DFT results

formula & symmetry & case & theory & remark & result \\
\hline
hydrolytic cleavage of the germanium–silicon bond of the SiGe model compound GeH(SiH3)(OH)-SiH3 by H3O⁺ in aqueous acid & - & 3 further explicit waters, etchant at 1 mol/L, an alternative to the lowest path found, dissociative path & ωB97M-V/SMD//B3LYP-D4 & this method missed its lab check; rough, as a constrained structure stands in for a saddle; probably too high, as the hydronium must stay beside the bond; ωB97M-V's barriers for Ge and SiGe are far above those from measured etch rates & ΔG‡(25 °C, largest rise from reactants or any earlier minimum) 200.3 kJ mol⁻¹ \\
an O vacancy near the interface of amorphous La2O3 on amorphous SiO2 & - & 5.9 Å into the amorphous SiO2 from interface 1, total charge 0, reaction: Si-Si + H2O → Si-OH + H-Si & r2SCAN+rVV10 + transition-state theory with a kT/h prefactor & one path at one site in one model; not checked against measurements & log10 of the forward rate constant (s⁻¹) from the ZPE-corrected barrier at 125 °C 0.8; log10 of the forward rate constant (s⁻¹) from the ZPE-corrected barrier at 400 °C 6.0; log10 of the ZPE-corrected reverse rate constant in s⁻¹ at 125 °C -15.7; log10 of the ZPE-corrected reverse rate constant in s⁻¹ at 400 °C -3.8 \\
hydroxylated wurtzite ZnO(10-10), with 3.0 terminal OH, 3.0 bridging OH and 3.0 H2O per nm² & - & reaction O-H* + MoO2Cl2 → O-MoO2Cl* + HCl (first ligand exchange), 1.34 nm² cell & rev-vdW-DF2//r2SCAN+rVV10 & not checked against measurements & net energy change from isolated reactants to isolated products at the most favorable site examined -0.56 eV \\
N diffusing outward at the Ru(10-11) surface & - & 1.5 N atoms/nm², from its most stable site up to 2.15 Å deep to that on the surface & r2SCAN+rVV10 + harmonic transition-state theory on rescaled rev-vdW-DF2 geometries and vibrations & the same calculation in rev-vdW-DF2 missed its lab check & lg(k/s⁻¹) at 200 °C 11.5; lg(k/s⁻¹) at 300 °C 11.8; lg(k/s⁻¹) at 400 °C 12.1 \\
aqueous Si–H bond cleavage in Si(OH)3-H by H2O with the assistance of NH3 & - & 3 further explicit waters, etchant at 1 mol/L, an alternative to the lowest path found, associative path & LC-ωPBE-D3(BJ)/SMD//B3LYP-D4 & this method missed its lab check & ΔG‡(25 °C, largest rise from reactants or any earlier minimum) 83.4 kJ mol⁻¹ \\
rutile TiO2 with 1 Ti replaced by Gd and 1 interstitial hydrogen in a supercell of 16 formula units & - & lowest arrangement found, stress-free, space group P1 & DFT (PBEsol) & not checked against measurements; the rutile cell can't hold a distortion that may lower it & lowest zone-center optical phonon frequency of the 49-atom cell without LO-TO splitting 48 cm⁻¹; frequency of the highest zone-center optical mode (49 atoms per cell, no LO/TO splitting) 3157 cm⁻¹ \\
amorphous In-Ga-Zn-O (In:Ga:Zn = 1:4:1) & - & O atom (bonded to 2 Ga and 1 Zn; 3.71 Å from the defect) at an O vacancy holding two H (charge +2; as one H on metal and a hydroxyl; the missing O was bonded to 1 In, 1 Ga and 1 Zn; nearest metals Ga at 2.0 Å, In at 2.2 Å, Zn at 2.2 Å, Ga at 3.2 Å and Ga at 3.8 Å) & DFT (r2SCAN) & such values missed their lab check; a learned potential made the glass & C_Q(¹⁷O) 5.22 MHz; asymmetry parameter η of the electric field gradient tensor 0.56 \\
luzonite AlAs4Ga3 & - & B_i defect, an ordered alloy, with the pure elements as reservoirs & r2SCAN with HSE06 band edges & a lower state may be missing; not checked against measurements & formation energy ΔE_f with the Fermi level at the center of the bandgap 3.97 eV; q minimizing the formation energy E_f(q) at E_F = E_g/2 above the VBM 1 e \\
amorphous In-Zn mixed oxide with a molar In-to-Zn ratio of 1:2 & - & O atom (bonded to 3 In and 1 Zn; to 3 In without the defect; 3.51 Å from the defect) at interstitial H (charge +1; as a hydroxyl; nearest metals Zn at 2.3 Å, In at 2.5 Å, In at 2.6 Å, In at 2.8 Å and In at 2.9 Å) & DFT (r2SCAN) & not checked against measurements; a learned potential made the glass; without the cell's charged background, about 0.2 eV higher per unit of positive charge; with the core hole its sign may differ & O 1s BE shift (initial state only) vs. mean O BE of the defect-free film -0.04 eV; initial-state O 1s core-level binding energy shift relative to the same atom in the defect-free structure 0.11 eV \\
amorphous In-Ga-Zn-O (In:Ga:Zn = 3:2:1) & - & O atom (bonded to 3 In and 1 Ga at 1.93 to 2.43 Å), defect-free, quenched sample 7 & r2SCAN with semicore states & such values missed their lab check; a learned potential made the glass & C_Q(¹⁷O) -2.41 MHz \\
β-Si3N4(0001) (clean, reconstructed surface) & - & one impact of a neutral 50 eV Ar atom, incident along the normal, on a line that passes 1.78 Å from N 0.8 Å below the top and 0.46 Å from Si 1.9 Å below the top, slab at 0 K, depths below the host's highest atom, negative above it & r2SCAN molecular dynamics & one trajectory, not a mean & kinetic energy of the substrate at t = 0.8 fs 0.00 eV; kinetic energy of the substrate at t = 5 fs 0.00 eV; kinetic energy of the substrate at t = 9.2 fs 0.02 eV; kinetic energy of the substrate at t = 13.5 fs 0.23 eV; kinetic energy of the substrate at t = 18.1 fs 1.90 eV; kinetic energy of the substrate at t = 20.3 fs 6.45 eV \\
amorphous Ga-Zn mixed oxide with a molar Ga-to-Zn ratio of 5:1 & - & O atom (neighbours Ga at 1.86 Å (which has 4 O), Ga at 1.87 Å (4 O), Zn at 1.97 Å (4 O); 2.23 Å from the defect) at an O vacancy (charge +2; the missing O was bonded to 2 Ga and 1 Zn; nearest metals Ga at 2.0 Å, Zn at 2.4 Å, Ga at 2.9 Å, Ga at 3.0 Å and Ga at 3.1 Å), 1 eV broadening, energy scale calibrated to ZnO's measured peak & r2SCAN with a full core hole & such values missed their lab check; a learned potential made the glass; includes a lasting rearrangement of the glass & leading-edge position of the O K-edge XAS at σ_abs = 0.25 Mb 532.91 eV; spectral centroid E_c of the oxygen K-edge absorption in the range 528 to 548 eV 538.56 eV; O K-edge XAS peak position (1st of 2 peaks) 534.3 eV; O K-edge absorption peak energy (2nd of 2 peaks) 536.7 eV \\
SiCl4 adsorbed on Ru/Si-terminated CsCl-type RuSi(110) precovered with 16.5 Ru per nm² & - & 0.97 nm² cell & RPBE//rev-vdW-DF2 & the same calculation in rev-vdW-DF2 missed its lab check on clean surfaces; the program warned about an electronic state; it binds differently on the clean surface & adsorption energy relative to that on the clean surface (positive = destabilized) 0.03 eV \\
CuAlP2S6 monolayer with the CuInP2S6 prototype structure & - & in a form with the mobile ion in the middle plane, moved towards the other metal, on the polar form's lattice & DFT (PBEsol) & not checked against measurements & E − E_polar 136.73 meV per 10-atom cell \\
CHf & Fm-3m & in shear on (001) along [110], other stresses relaxed & DFT (r2SCAN) & - & modulus of rigidity at low strain 188 GPa \\
anatase TiO2 (I41/amd) containing 9.1×10²⁰ cm⁻³ substitutional Ge on Ti sites (3.12% site fraction) & - & periodic array of neutral dopants, at the undoped r2SCAN lattice, no spin-orbit coupling & LAK on r2SCAN geometries & not checked against measurements & M_rms·V_cell for dopant scattering of electrons (q = 0.66 Å⁻¹, states 0.12 eV from E_c) 44 eV Å³ \\